Computed values

GeH, neutral vacant Ge site (Va_Ge) in a sheet, calculated in a cell of 36 atoms | optB86b-vdW | ionisation energy: 5.03 eV
Ga2BSbAs2 (space group P3m1), (11-20) surface, 7.8 Å film | DFT-r2SCAN | ionisation energy: 5.08 eV
Ga3In3S3TeSe2, 2D slab | DFT-PBEsol (remark: doubtful) | ionisation energy: 5.72 eV
tetragonal HfSrO3(100) surface, 11.4 Å thick film | DFT-PBE | ionisation energy: 6.12 eV
SnSi2Ge3 (space group P3m1), (11-20) surface, 8.1 Å film, hydrogen-capped | revPBE | ionisation energy: 4.42 eV
MgC2(001) surface (space group #139), 8.4 Å thick film | HSE06@PBE | ionisation energy: 7.70 eV
CuPt-ordered GaInAs2 (space group R3m), (11-20) surface, 6.2 Å film | optB88-vdW | ionisation energy: 5.13 eV
In6PN5(10-10) surface (space group #157), 10.9 Å thick film | DFT-PBEsol | ionisation energy: 5.04 eV
SnGe3 (space group Pmn21), (100) surface, 6.3 Å film, hydrogen-capped | DFT-PBE | ionisation energy: 4.99 eV
BAs (space group #194), 2D slab, 3 layers thick | rev-vdW-DF2 | ionisation energy: 5.13 eV
ordered In0.5Ga0.5Se0.5Te0.5, 2D slab | r2SCAN+D3(BJ) (remark: doubtful) | ionisation energy: 5.12 eV
wurtzite Si0.5Ge0.5(10-10) surface (space group #186), slab thickness 16.9 Å, H-passivated | DFT-PBE | ionisation energy: 4.31 eV
AlCl3, 2D slab | DFT-PBE | ionisation energy: 7.96 eV
Zn2PI(11-20) surface (space group #160), 6.0 Å thick film | HSE06@PBE | ionisation energy: 6.16 eV
HgTe (space group F-43m), (110) surface, 6.9 Å film | HSEsol | ionisation energy: 5.35 eV; vs experiment: HgTe (F-43m): ionisation energy = 5.5 eV (photoelectric threshold)
BaCO3 (space group R3m), (11-20) surface, 5.4 Å film | DFT (LDA) | ionisation energy: 5.60 eV